Within r2SCAN meta-GGA, the (10-12) surface of Ti2Ga (space group P63/mmc) is found to have a surface energy of 1.86 J/m².
rhombohedral O₁₂ReSc₆ (space group R-3, No. 148) was studied in r2SCAN meta-GGA, where its computed band gap equals 0.57 eV.